{"compound": "CoNbSi", "space_group": "F-43m", "system": "Fe_{Co}, sublattice concentration 1/16", "method": "PBEsol+DMFT", "largest paramagnetic-state d-shell local moment at long times [Bohr magnetons]": 0.497, "largest equal-time local magnetic moment of any d shell [Bohr magnetons]": 1.700}
{"compound": "AuCa5Pd4 (110) surface", "space_group": "P4/mmm", "system": "slab thickness = 9.9 Å", "method": "PET-OMAD-S (machine-learned potential)", "surface formation energy [J/m^2]": 0.7}